Formula	Space group	Case	Method	Remark	Substitution energy [eV]
Ti6CO2	No. 162	B-for-O substitution, 1 of 6 replaced	MACE-MPA-0 (machine-learned potential)	-	4.64
Y5Zr3N8	No. 166	Bi-for-Zr substitution, 1 of 6 replaced	PBEsol	-	6.12
Hf3Rh2Al3	No. 189	Ge-for-Al substitution, 1 of 9 replaced	r2SCAN	-	-0.05
Ca3Ag2Ge4	No. 12	Sb-for-Ge substitution (3-fold site), 1 of 12 replaced	PBEsol	-	-0.16
Cu2SiSe3	No. 36	Bi-for-Si substitution, 1 of 6 replaced	SevenNet-0 (machine-learned potential)	-	0.80
Ti2Ag	No. 139	Na-for-Ag substitution, 1 of 9 replaced	vdW-DF3-opt2	doubtful: it includes the strain energy of another functional's geometry	1.62
RhPt2ZnO6	No. 65	Cu-for-Pt substitution, 1 of 6 replaced	r2SCAN	-	0.24
CrRh3	Pm-3m	Ni substituting for Cr, 1 in 8	r2SCAN	doubtful: it includes the strain energy of another functional's geometry	0.67
KAuSe	Cmcm	Hg substituting for Au, 1 in 8	AM05	doubtful: it includes the strain energy of another functional's geometry	0.51
Rh2Al5	No. 194	Zn-for-Rh substitution (12-fold site), 1 of 8 replaced	r2SCAN	-	3.56
Ba2In5Ga3	No. 21	Cd-for-In substitution (site 2 of 4), 1 of 15 replaced	PBEsol	-	-0.02
Y2Pd4CuGa3	C222	Li substituting for Pd (site 2 of 3), 1 in 12	HSE06	-	1.30
Mg3TiRh4	No. 123	Au-for-Rh substitution, 1 of 16 replaced	BEEF-vdW	doubtful: it includes the strain energy of another functional's geometry	0.07
NbRh	No. 123	vanadium-for-Nb substitution, 1 of 16 replaced	r2SCAN+rVV10	-	0.14
Sc3Cu3SiGe2	No. 157	Pt-for-Cu substitution, 1 of 9 replaced	PET-OMAD-S (machine-learned potential)	-	-1.29
BaMgPt2Zn	I-4m2	Au substituting for Pt, 1 in 10	HSE06	-	0.55
KNCO	No. 160	Ge-for-N substitution, 1 of 16 replaced	BEEF-vdW	doubtful: it includes the strain energy of another functional's geometry	3.97
LiBeSb	No. 36	Mg-for-Li substitution, 1 of 8 replaced	r2SCAN+SOC	-	1.82
Hf2TiSiO8	No. 119	Al-for-Si substitution, 1 of 4 replaced	PET-OMat-S (machine-learned potential)	-	1.35
NbCu2	No. 191	Mo-for-Nb substitution, 1 of 12 replaced	r2SCAN+rVV10	doubtful	0.96
MgRh2	No. 227	Ir-for-Rh substitution, 1 of 16 replaced	PBEsol	-	0.09
Ba4Ta2O9	No. 176	Cd-for-Ta substitution, 1 of 4 replaced	SevenNet-0 (machine-learned potential)	-	11.54
silver(II) sulphate	No. 2	Cl-for-S substitution, 1 of 6 replaced	PBEsol	-	5.94
BaCaIr2N2	No. 115	Na-for-Ca substitution, 1 of 4 replaced	HSE06	doubtful	2.42